According to rev-vdW-DF2, O2 adsorbed on Co/Si-terminated CoSi2(110) (remark: this method missed its lab check) has an adsorption energy (negative if bound) of -3.07 eV and a formation energy (against H2O(g) and H2(g)) of 1.78 eV.

At the RPBE-D3//r2SCAN+rVV10 level, AlMe3 adsorbed on fluorinated hexagonal La2O3(0001), with 15.0 F per nm² (molecular adsorption, coverage 0.83 nm⁻²) (remark: not checked against measurements; one of several forms of this termination; the surface is metastable, as it has a lower form) shows an adsorption energy (against half a free Al2Me6 molecule) of -0.58 eV.

According to HISS, V_O near the orthorhombic Hf0.5Zr0.5O2(100)/amorphous SiO2 interface (1.8 Å into the orthorhombic Hf0.5Zr0.5O2 from interface 1, total charge 0, reaction: the O vacancy + H2 → 2 H on its cations) (remark: one path at one site in one model; an end point may not be fully relaxed; the path dips below its end; not checked against measurements) has a reaction energy (final less initial state) of -1.21 eV.

At the PBE0-D3(BJ)//ωB97X-D3(BJ) level, the reactant complex of the gas-phase protolysis MoH2Cp2 + HCl → MoHCp2Cl + H2 (total electron spin 0) (remark: not checked against measurements) shows an enthalpy at 298 K relative to the separated reactants of -38.1 kJ/mol.

According to RPBE//r2SCAN+rVV10, the reaction HBr(g) → Br(surface) + 1/2 H2(g) on initially bare Si0.5Ge0.5(100), with buckled dimers (p(2×2)), after adsorbing 3.3 Br per nm² (1.23 nm² surface cell) (remark: r2SCAN+rVV10 missed its lab check on metals; one random arrangement of the alloy) has a mean reaction energy (from zero up to this coverage) of -1.31 eV.

At the DFT-r2SCAN level, a Ga atom (bonded to 4 O; 3.84 Å from the defect) at interstitial H (charge -1; as H on metal; nearest metals In at 1.9 Å, In at 2.1 Å, Ga at 3.1 Å, Ga at 3.1 Å and Zn at 3.4 Å) in low-density a-InGaZnO4 (ρ = 5.24 g/cm³) (remark: such values missed their lab check; a learned potential made the glass; usually not the lowest form at this charge) shows a quadrupole coupling C_Q of ⁷¹Ga of 15.4 MHz and a field-gradient asymmetry η of 0.42.

At the HSE06 on r2SCAN geometries level, a Zn atom (bonded to 4 O; 3.60 Å from the defect) at an O vacancy (charge 0; the missing O was bonded to 2 Ga and 2 Zn; nearest metals Ga at 1.4 Å, Ga at 1.6 Å, Zn at 2.1 Å, Zn at 2.5 Å and Zn at 3.3 Å) in amorphous In-Ga-Zn oxide (In:Ga:Zn = 1:3:6) (remark: such values missed their lab check; a learned potential made the glass) shows a quadrupole coupling C_Q of ⁶⁷Zn of -14.5 MHz.

According to LAK + Boltzmann transport, MnP-type NiSi(010) with 7.9 F atoms per nm², deposited at random and annealed (mean of 2 samples, 114 Å² surface cell) (remark: the same calculation in r2SCAN missed its lab check on pure metals) has a diffuseness 1 - p of electron scattering (share of drift momentum lost, 0 if specular) of 0.780, an added resistivity times thickness per surface of a thick film (averaged over current directions) of 16.96 μΩ cm nm, an added resistivity times thickness per surface of a thick film (current along [100]) of 13.85 μΩ cm nm and an added resistivity times thickness per surface of a thick film (current along [001]) of 20.07 μΩ cm nm.

At the ωB97X-D3(BJ) level, the product complex for the gas-phase ligand-exchange reaction PtCl2(CO)2 + AlH3 → PtHCl(CO)2 + AlH2Cl (total electron spin 0) shows a Pt-Cl distance (bond that the reaction breaks) of 3.40 Å, a Pt-Cl Mayer bond order (bond that the reaction breaks) of 0.05, a Al-H distance (bond that the reaction breaks) of 2.71 Å, a Al-H Mayer bond order (bond that the reaction breaks) of 0.05, a Pt-H distance (bond that the reaction forms) of 1.57 Å and a Pt-H Mayer bond order (bond that the reaction forms) of 0.81.

At the HSE06 on r2SCAN geometries level, an O atom (bonded to 3 Ga; to 4 Ga without the defect; 2.79 Å from the defect) at interstitial H (charge +1; as a hydroxyl; nearest metals Ga at 2.5 Å, Ga at 2.7 Å, Ga at 2.8 Å, Ga at 2.8 Å and Ga at 2.8 Å) in amorphous Ga2O3 (a-Ga2O3) (remark: such values missed their lab check; a learned potential made the glass; the sign means little, as η is near 1) shows a quadrupole coupling C_Q of ¹⁷O of 4.14 MHz.

At the DFT-r2SCAN level, a freestanding 0.43-nm-thick (100)-oriented thin film of Mo2N (space group I4_1/amd, no. 141) (2-layer slab) shows a density of states at the Fermi level of 0.966 states/(eV atom).

At the r2SCAN+rVV10 + SOC level, N substituting for S in free-standing monolayer 2H-WS2 (remark: such values missed their lab check) shows a transition level above valence band (+1/0) of -0.35 eV, a transition level below conduction band (+1/0) of 2.07 eV, a transition level relative to the vacuum level (+1/0) of -6.08 eV, a transition level above valence band (0/-1) of 0.67 eV, a transition level below conduction band (0/-1) of 1.04 eV and a transition level relative to the vacuum level (0/-1) of -5.05 eV.

At the ωB97X-D3(BJ) level, the transition state of the gas-phase silylation IrCl(CO)3 + SiH4 → Ir(SiH3)(CO)3 + HCl (singlet path, step 2 of 2) shows a Ir-Cl distance (bond that the reaction breaks) of 2.59 Å, a Ir-Cl Mayer bond order (bond that the reaction breaks) of 0.34, a H-Si distance (bond that the reaction breaks) of 3.80 Å, a H-Si Mayer bond order (bond that the reaction breaks) of 0.00, a Ir-Si distance (bond that the reaction forms) of 2.37 Å and a Ir-Si Mayer bond order (bond that the reaction forms) of 0.87.

According to r2SCAN+rVV10, monolayer MoS2, after adsorbing 5.7 O per nm² (1.40 nm² cell) (remark: a rebuilt layer, which a real surface needn't reach) has a shift of the vacuum level from the unmodified surface (against the potential deep in the slab) of 1.75 eV.

According to B3LYP-D4/C-PCM, the intermediate in the aqueous cleavage of the Si-Si bond of SiH2-SiH2 in the ring SiH2(SiH2)3 (a cluster model of amorphous silicon) by OH⁻ (3 further explicit waters, etchant at 1 mol/L, direct path with no adduct; at this point: with the bond broken and a new group on the center) has a Si-Si distance (bond to the leaving group) of 4.213 Å, a Si-O distance (new bond) of 1.669 Å and an angle between the new bond and the bond to the leaving group of 88 degrees.

According to HSE06-D3(BJ)//r2SCAN+rVV10, the etch step *Hf + *OH + HI(g) → *Hf-I + H2O(g) (HI turning OH into H2O) on aminated monoclinic HfO2(001), with 3.8 bridging NH2 and 3.8 bridging OH per nm² (1.06 nm² cell) (remark: not checked against measurements; the surface is metastable, as it has a lower form) has an adsorption energy before reaction (negative if bound) of -0.41 eV.